First-principles data

PtZn3 (I4/mmm), (100) surface, 7.5 Å film; GGA-PBEsol (remark: doubtful); E_vac − EF 4.6 eV
TaNi7 (P-6m2), neutral N interstitial, 24-atom cell, Ta-rich; r²SCAN; E_f 0.3 eV
ordered Ba2AsCl0.5I0.5 (No. 10), Br_Cl center, 1/4 substitution; HSE; lattice parameter a 8.319 Å; cell length b 4.800 Å; unit-cell parameter c 8.512 Å; ⟨d⟩ from the doped site to its 6 NNs 3.619 Å; relative change in volume per atom 0.541 %
CrPd2Au (No. 123), V_Cr (q = 0) center, 32-site supercell, all Δμ = 0 relative to the elemental phases; GGA-PBEsol; E_f 1.1 eV
Hf2Ta2V3C7 (No. 166); optB86b-vdW; DOS within ~0.4 eV of EF 0.434 states/eV per atom
WVS3Te (P3m1); rVV10; DOS within ~0.4 eV of EF 0.323 states/eV per atom; spin polarisation in the vicinity of the Fermi level -32.25 %; largest atomic spin magnetic moment 0.771 Bohr magnetons
ScPd2Cu, (100) film, about 10 Å thick ({110} on the underlying tetragonal axes), with Au for the outermost Cu; HSE; computed VBM–CBM gap 0.0 eV
Mg8Rh2Au (No. 2), V_Mg (q = 0) center (next to 1 Au, 6 Mg and 3 Rh), 33-site supercell, all Δμ = 0 relative to the elemental phases; r²SCAN; E_f 1.1 eV
Ag3Al5 (Cm), (010) surface, 4.4 Å film; GGA-PBEsol; γ_surf 1.1 J/m2
Ni6Cu5Al (No. 71), (001) facet, 5.3 Å thick; GGA-PBEsol; γ_surf 2.3 J/m2
AgBi3O4Br2 (Amm2), neutral Br vacancy (20-fold site), 30-atom cell, from the pure elements; r²SCAN; E_f 3.3 eV
CaGaAl2 (Pnma), (001) surface, 5.6 Å film; r²SCAN; computed VBM–CBM gap 0.0 eV
Ta6Nb5 (No. 12), (100) facet, 17.6 Å thick; HISS; DOS within ~0.2 eV of EF 0.957 states/eV per atom
Ru3GeSi2 (No. 123), (110) facet, 4.2 Å thick; r²SCAN; computed VBM–CBM gap 0.0 eV
Fe3Ga2 (No. 166), (11-20) facet, 4.0 Å thick; PET-OMat-S (machine-learned potential); γ_surf 1.5 J/m2
ordered Hg0.25Zn0.75Te (No. 8), (010) facet, 6.5 Å thick; GGA-PBEsol; electron affinity (EA) 3.7 eV
CsNa2TaSeS3 (No. 8); MACE-MPA-0 (machine-learned potential); vt (polycrystal) 1.569 km s⁻¹; elastic-constant Debye temperature TD 164.8 K
Hg2SiS4 (No. 121); PET-OMat-S (machine-learned potential); bulk modulus 31 GPa
PdNb2Te6 (C2/m), sheet, 1 layer; r2SCAN+D3(BJ)-ATM; E_vac − EF 4.8 eV
Ba2Rh (P42/mnm), (100) surface, 10.7 Å film; HSE; computed VBM–CBM gap 0.0 eV
ordered Hf0.25Zr0.125Ti0.625N (No. 160); r²SCAN; DOS within ~0.4 eV of EF 0.370 states/eV per atom
ZrPtSe2Te2 (No. 156), Bi_Se center (next to 3 Zr), 1/8 substitution; HSE06+D3(BJ); substitution energy E_sub 2.2 eV
HfV2O7 (No. 205), As_O center (next to 2 V), 1/28 substitution; HSE; computed width of the largest electronic gap close to EF 1.703 eV; computed gap between the highest occupied and lowest unoccupied levels 0.000 eV; net μ_spin per cell 1 Bohr magnetons; largest atomic spin magnetic moment 0.445 Bohr magnetons
Y2Au2In (P4/mbm), neutral Au vacancy, 30-atom cell; GGA-PBEsol; DOS within ~0.4 eV of EF 0.623 states/eV per atom